{"compound": "LiCu₃Ru₂O₆", "space_group": "C2/m", "method": "r2SCAN meta-GGA", "energy of formation [eV/atom]": -1.06}
{"compound": "BaHo₂PdO₅", "space_group": "P4/mbm", "method": "r²SCANh", "energy of formation [eV/atom]": -3.02}
{"compound": "CsAu", "space_group": "Pnma", "method": "r2SCAN meta-GGA", "energy of formation [eV/atom]": -0.37}
{"compound": "WCl₂F₃", "space_group": "Cm", "method": "r²SCAN+U+rVV10", "energy of formation [eV/atom]": -1.94}
{"compound": "KCuMnF₇", "space_group": "Imma", "method": "r²SCAN+U", "energy of formation [eV/atom]": -2.49}
{"compound": "ZnBr₂", "space_group": "P6₃mc", "observed": "ZnBr2 (I41/acd): formation enthalpy -326.9 kJ/mol (298 K)", "method": "r²SCAN+rVV10", "energy of formation [eV/atom]": -0.97}
{"compound": "IrAsTe", "space_group": "Pca2₁", "method": "r2SCAN meta-GGA", "energy of formation [eV/atom]": -0.50}
{"compound": "MoNiP₈", "space_group": "P-31c", "method": "r2SCAN meta-GGA", "energy of formation [eV/atom]": -0.31}
{"compound": "NaAg2PO4", "space_group": "I-42m", "method": "r2SCAN meta-GGA", "energy of formation [eV/atom]": -1.58}
{"compound": "Ta₃PoI₅", "space_group": "P-1", "method": "r²SCAN+rVV10", "energy of formation [eV/atom]": -0.40}
{"compound": "A15 Nb₃Bi", "method": "r2SCAN meta-GGA", "energy of formation [eV/atom]": -0.05}
{"compound": "Ga₂Zr₄TiN₃", "space_group": "R3m", "method": "DFT (PBE)", "energy of formation [eV/atom]": -1.25}